Computed values

| Compound | Method | Remark | E(+/2+) - E_VBM [eV] | E_CBM - E(+/2+) [eV] | (+2/+1) charge transition level relative to the vacuum level [eV] |
|---|---|---|---|---|---|
| Ga_Se point defect in suspended monolayer GaSe | HSE06 | the defect holds the carrier little better than the perfect sheet does; such values missed their lab check | -0.31 | 3.15 | -6.62 |